First-principles data

tetragonal Ba₃MnO₅ (space group #140); r²SCAN+U; conduction-band density-of-states effective mass: 33 m_0; CB effective density of states at 300 K: 4.7e+21 cm⁻³; gap to the next-higher conduction band in the same spin channel: 0.00 eV; hole eff. mass: 2.8 m_0; valence band DOS mass: 3.3 m_0; effective density of states in the valence band at 300 K: 1.5e+20 cm⁻³
orthorhombic Mg₁₄FeVO₁₆ (space group #47); r²SCAN+U; conduction-band density-of-states effective mass: 5.1 m_0; CB effective density of states at 300 K: 2.8e+20 cm⁻³; gap to the next-higher conduction band in the same spin channel: 0.01 eV; valence band DOS mass: 28 m_0; effective density of states in the valence band at 300 K: 3.6e+21 cm⁻³; energy separation to the next valence band of the same spin: 0.00 eV
NaAg2YCl6 (space group R3); r²SCAN+rVV10; conduction-band density-of-states effective mass: 0.44 m_0; CB effective density of states at 300 K: 7.4e+18 cm⁻³; energy distance from the lowest conduction band to the next: 0.91 eV; hole eff. mass: 2.4 m_0; valence band DOS mass: 11 m_0; effective density of states in the valence band at 300 K: 8.7e+20 cm⁻³
monoclinic C₁₂H₁₄AgN₇O₃ (space group #15); r²SCAN+rVV10; conduction-band density-of-states effective mass: 13 m_0; CB effective density of states at 300 K: 1.2e+21 cm⁻³; energy distance from the lowest conduction band to the next: 0.00 eV; hole eff. mass: 1.8 m_0; valence band DOS mass: 1.7 m_0; effective density of states in the valence band at 300 K: 5.5e+19 cm⁻³
tetragonal MnTiGeO₆ (space group #102); r²SCAN+U; conduction-band density-of-states effective mass: 0.47 m_0; CB effective density of states at 300 K: 8.1e+18 cm⁻³; gap to the next-higher conduction band in the same spin channel: 0.34 eV; energy offset to the CBM of the other spin channel: 0.84 eV; hole eff. mass: 1.7 m_0; valence band DOS mass: 1.1 m_0
RbCeCdS3 (space group Cmcm); r²SCAN+rVV10; conduction-band density-of-states effective mass: 22 m_0; CB effective density of states at 300 K: 2.7e+21 cm⁻³; gap to the next-higher conduction band in the same spin channel: 0.00 eV; valence band DOS mass: 30 m_0; effective density of states in the valence band at 300 K: 4.1e+21 cm⁻³; energy separation to the next valence band of the same spin: 0.00 eV
Sr2SnS4 (space group Cmmm); r²SCAN+rVV10; conduction-band density-of-states effective mass: 0.34 m_0; CB effective density of states at 300 K: 4.9e+18 cm⁻³; energy distance from the lowest conduction band to the next: 2.12 eV; hole eff. mass: 0.78 m_0; valence band DOS mass: 1.0 m_0; effective density of states in the valence band at 300 K: 2.5e+19 cm⁻³
monoclinic Cs₃WCl₂F₆ (space group #12); r²SCAN+U; conduction-band density-of-states effective mass: 17 m_0; CB effective density of states at 300 K: 1.7e+21 cm⁻³; gap to the next-higher conduction band in the same spin channel: 0.00 eV; energy offset to the CBM of the other spin channel: 0.44 eV; valence band DOS mass: 12 m_0; effective density of states in the valence band at 300 K: 1.1e+21 cm⁻³
cubic double perovskite Sr₂NiIrO₆; r²SCAN+U; conduction-band density-of-states effective mass: 4.9 m_0; CB effective density of states at 300 K: 2.8e+20 cm⁻³; gap to the next-higher conduction band in the same spin channel: 0.00 eV; hole eff. mass: 2.0 m_0; valence band DOS mass: 3.7 m_0; effective density of states in the valence band at 300 K: 1.8e+20 cm⁻³
trigonal GeAt₂ (space group #164); r²SCAN+rVV10; conduction-band density-of-states effective mass: 0.22 m_0; CB effective density of states at 300 K: 2.6e+18 cm⁻³; energy distance from the lowest conduction band to the next: 0.84 eV; hole eff. mass: 0.80 m_0; valence band DOS mass: 3.9 m_0; effective density of states in the valence band at 300 K: 2e+20 cm⁻³
tetragonal Sr₂CuIrO₆ (space group #87); r2SCAN; conduction-band density-of-states effective mass: 2.8 m_0; CB effective density of states at 300 K: 1.2e+20 cm⁻³; gap to the next-higher conduction band in the same spin channel: 0.13 eV; hole eff. mass: 2.2 m_0; valence band DOS mass: 4.3 m_0; effective density of states in the valence band at 300 K: 2.2e+20 cm⁻³
C22H18O8 (space group P-1); r²SCAN+rVV10; conduction-band density-of-states effective mass: 5.4 m_0; CB effective density of states at 300 K: 3.1e+20 cm⁻³; energy distance from the lowest conduction band to the next: 0.45 eV; hole eff. mass: 3.9 m_0; valence band DOS mass: 4.4 m_0; effective density of states in the valence band at 300 K: 2.3e+20 cm⁻³
cubic Sr₂LuUO₆ (space group #225); r²SCAN+U; conduction-band density-of-states effective mass: 13 m_0; CB effective density of states at 300 K: 1.2e+21 cm⁻³; gap to the next-higher conduction band in the same spin channel: 0.00 eV; valence band DOS mass: 36 m_0; effective density of states in the valence band at 300 K: 5.4e+21 cm⁻³; energy separation to the next valence band of the same spin: 1.11 eV
triclinic Fr₃CuF₆ (space group #2); r2SCAN; conduction-band density-of-states effective mass: 45 m_0; CB effective density of states at 300 K: 7.7e+21 cm⁻³; gap to the next-higher conduction band in the same spin channel: 0.00 eV; hole eff. mass: 24 m_0; valence band DOS mass: 29 m_0; effective density of states in the valence band at 300 K: 3.9e+21 cm⁻³
rhombohedral Na₄ScPu₃Se₈ (space group #166); r²SCAN+rVV10; conduction-band density-of-states effective mass: 17 m_0; CB effective density of states at 300 K: 1.8e+21 cm⁻³; gap to the next-higher conduction band in the same spin channel: 0.00 eV; energy offset to the CBM of the other spin channel: 0.59 eV; valence band DOS mass: 18 m_0; effective density of states in the valence band at 300 K: 1.9e+21 cm⁻³
marcasite-type OsAs₂; r2SCAN; conduction-band density-of-states effective mass: 1.7 m_0; CB effective density of states at 300 K: 5.5e+19 cm⁻³; energy distance from the lowest conduction band to the next: 0.00 eV; hole eff. mass: 1.0 m_0; valence band DOS mass: 2.7 m_0; effective density of states in the valence band at 300 K: 1.1e+20 cm⁻³
cubic Ba₂SmOsO₆ (space group #225); r2SCAN; conduction-band density-of-states effective mass: 1.4 m_0; CB effective density of states at 300 K: 4.3e+19 cm⁻³; gap to the next-higher conduction band in the same spin channel: 0.63 eV; hole eff. mass: 2.2 m_0; valence band DOS mass: 3.3 m_0; effective density of states in the valence band at 300 K: 1.5e+20 cm⁻³
trigonal CsKNaAs (space group #164); r²SCAN+rVV10; conduction-band density-of-states effective mass: 0.18 m_0; CB effective density of states at 300 K: 1.9e+18 cm⁻³; energy distance from the lowest conduction band to the next: 1.77 eV; hole eff. mass: 3.6 m_0; valence band DOS mass: 7.1 m_0; effective density of states in the valence band at 300 K: 4.7e+20 cm⁻³
KNaO (space group P4/nmm); r2SCAN; conduction-band density-of-states effective mass: 0.39 m_0; CB effective density of states at 300 K: 6e+18 cm⁻³; energy distance from the lowest conduction band to the next: 1.38 eV; hole eff. mass: 4.4 m_0; valence band DOS mass: 6.9 m_0; effective density of states in the valence band at 300 K: 4.6e+20 cm⁻³
orthorhombic K₂ZnSe₂ (space group #72); r²SCAN+rVV10; conduction-band density-of-states effective mass: 0.26 m_0; CB effective density of states at 300 K: 3.3e+18 cm⁻³; energy distance from the lowest conduction band to the next: 1.11 eV; hole eff. mass: 2.9 m_0; valence band DOS mass: 5.5 m_0; effective density of states in the valence band at 300 K: 3.3e+20 cm⁻³
tetragonal KLi₂AsS₄ (space group #121); r2SCAN; conduction-band density-of-states effective mass: 0.63 m_0; CB effective density of states at 300 K: 1.3e+19 cm⁻³; energy distance from the lowest conduction band to the next: 2.17 eV; hole eff. mass: 2.3 m_0; valence band DOS mass: 3.9 m_0; effective density of states in the valence band at 300 K: 2e+20 cm⁻³
monoclinic C₉H₇BrN₂O₄ (space group #4); r²SCAN+rVV10; conduction-band density-of-states effective mass: 13 m_0; CB effective density of states at 300 K: 1.1e+21 cm⁻³; energy distance from the lowest conduction band to the next: 0.00 eV; hole eff. mass: 4.2 m_0; valence band DOS mass: 4.3 m_0; effective density of states in the valence band at 300 K: 2.2e+20 cm⁻³
ilmenite NaSbO₃ (space group #148); r2SCAN; conduction-band density-of-states effective mass: 0.42 m_0; CB effective density of states at 300 K: 6.8e+18 cm⁻³; energy distance from the lowest conduction band to the next: 3.19 eV; hole eff. mass: 9.9 m_0; valence band DOS mass: 21 m_0; effective density of states in the valence band at 300 K: 2.4e+21 cm⁻³
cubic CsC₁₀ (space group #204); r2SCAN; conduction-band density-of-states effective mass: 7.9 m_0; CB effective density of states at 300 K: 5.5e+20 cm⁻³; energy distance from the lowest conduction band to the next: 0.00 eV; hole eff. mass: 4.5 m_0; valence band DOS mass: 8.7 m_0; effective density of states in the valence band at 300 K: 6.5e+20 cm⁻³
monoclinic Cs₂P₃Se₆ (space group #14); r²SCAN+rVV10; conduction-band density-of-states effective mass: 0.93 m_0; CB effective density of states at 300 K: 2.2e+19 cm⁻³; energy distance from the lowest conduction band to the next: 0.00 eV; hole eff. mass: 2.1 m_0; valence band DOS mass: 3.1 m_0; effective density of states in the valence band at 300 K: 1.4e+20 cm⁻³
monoclinic SrV₆O₁₁ (space group #9); r²SCAN+U; conduction-band density-of-states effective mass: 2.4 m_0; CB effective density of states at 300 K: 9.5e+19 cm⁻³; gap to the next-higher conduction band in the same spin channel: 0.00 eV; energy offset to the CBM of the other spin channel: 0.81 eV; hole eff. mass: 8.7 m_0; valence band DOS mass: 9.1 m_0
tetragonal Ag₃Cl₂F (space group #139); r2SCAN; conduction-band density-of-states effective mass: 0.34 m_0; CB effective density of states at 300 K: 5e+18 cm⁻³; energy distance from the lowest conduction band to the next: 2.29 eV; hole eff. mass: 0.84 m_0; valence band DOS mass: 3.5 m_0; effective density of states in the valence band at 300 K: 1.6e+20 cm⁻³
MnAl2I6Cl2 (space group C2/m); r²SCAN+U+rVV10; conduction-band density-of-states effective mass: 4.7 m_0; CB effective density of states at 300 K: 2.6e+20 cm⁻³; gap to the next-higher conduction band in the same spin channel: 0.11 eV; hole eff. mass: 2.4 m_0; valence band DOS mass: 2.3 m_0; effective density of states in the valence band at 300 K: 8.9e+19 cm⁻³
K2PS5 (space group P-1); r²SCAN+rVV10; conduction-band density-of-states effective mass: 4.8 m_0; CB effective density of states at 300 K: 2.7e+20 cm⁻³; energy distance from the lowest conduction band to the next: 0.50 eV; hole eff. mass: 1.9 m_0; valence band DOS mass: 1.9 m_0; effective density of states in the valence band at 300 K: 6.4e+19 cm⁻³
tetragonal Na₂BaSiO₄ (space group #121); r2SCAN; conduction-band density-of-states effective mass: 0.44 m_0; CB effective density of states at 300 K: 7.4e+18 cm⁻³; energy distance from the lowest conduction band to the next: 0.80 eV; hole eff. mass: 4.7 m_0; valence band DOS mass: 5.2 m_0; effective density of states in the valence band at 300 K: 2.9e+20 cm⁻³
Ca2Mg2PuN4 (space group C2/m); r2SCAN; conduction-band density-of-states effective mass: 0.62 m_0; CB effective density of states at 300 K: 1.2e+19 cm⁻³; gap to the next-higher conduction band in the same spin channel: 0.45 eV; hole eff. mass: 2.0 m_0; valence band DOS mass: 4.3 m_0; effective density of states in the valence band at 300 K: 2.2e+20 cm⁻³
SrCaS2 (space group P4/nmm); r²SCAN+rVV10; conduction-band density-of-states effective mass: 0.91 m_0; CB effective density of states at 300 K: 2.2e+19 cm⁻³; energy distance from the lowest conduction band to the next: 0.00 eV; hole eff. mass: 0.92 m_0; valence band DOS mass: 1.8 m_0; effective density of states in the valence band at 300 K: 5.8e+19 cm⁻³